Compound  Symmetry  System  Theory  Remark  Result
Fe2Pt  I41/amd  (001) surface, 5.6 Å film  PBEsol  -  density of states N(E) averaged over approximately EF ± 0.2 eV 1.005 states/eV per atom; spin polarisation of the electronic states near the Fermi level -54.84 %; largest atomic spin magnetic moment 3.017 μ_B
LaCo2Ga5  Immm  (010) surface, 13.7 Å thick  r2SCAN  -  density of states N(E) averaged over approximately EF ± 0.2 eV 0.477 states/eV per atom
TiAu9  C2/m  (010) surface, 4.0 Å thick  PBEsol  doubtful  density of states N(E) averaged over approximately EF ± 0.2 eV 0.624 states/eV per atom
Pt2PdTe6  -  (11-20) film, about 10 Å thick ({10-10} on the underlying hexagonal axes), with Se for the outermost Te  r2SCAN  -  density of states N(E) averaged over approximately EF ± 0.2 eV 0.433 states/eV per atom